Crystal & Method & Remark & Nearest Co neighbor distance in the transition-state geometry of the most favorable hop [Å] & Height h at the TS of the most favorable hop, above the top atom of the clean surface [Å] & Bader charge at the saddle point of the lowest-barrier hop [e] & Adatom spin moment magnitude (Hirshfeld) at the lowest-barrier hopping saddle point [μ_B] \\
\hline
single Cu adatom on Co(0001) with Sb in a quarter of its top layer & RPBE & the added element's arrangement is assumed & 2.35 & 1.29 & 0.09 & 0.06 \\